rhombohedral La-Zn-Al compound La₄ZnAl₃ (No. 166) by DFT-r2SCAN → average Bader charge of La 1.11 e, average Bader charge of Zn -0.93 e, average Bader charge of Al -1.17 e
rhombohedral Sm-Co-Ga compound Sm₂Co₁₅Ga₂ (No. 166) by DFT-r2SCAN → average Bader charge of Sm 1.50 e, average Bader charge of Co -0.22 e, average Bader charge of Ga 0.14 e
rhombohedral NaTiSn(PO₄)₃ (No. 161) by DFT-r2SCAN → average Bader charge of Na 0.91 e, average Bader charge of Ti 2.48 e, average Bader charge of Sn 2.80 e, average Bader charge of P 3.92 e, average Bader charge of O -1.50 e
triclinic PdTe₂Se (No. 2) by r²SCAN+rVV10 → average Bader charge of Pd -0.18 e, average Bader charge of Te 0.19 e, average Bader charge of Se -0.20 e